Calculated properties

Rh2SbTe2 (space group C2/m) by r2SCAN+rVV10 -> E_coh per atom 4.34 eV atom⁻¹, density of states at the Fermi level 0.34 per eV per atom
Be6Ti5N9 (space group R-3m, #166) by DFT-r2SCAN -> E_coh per atom 5.99 eV atom⁻¹, density of states at the Fermi level 0.238 per eV per atom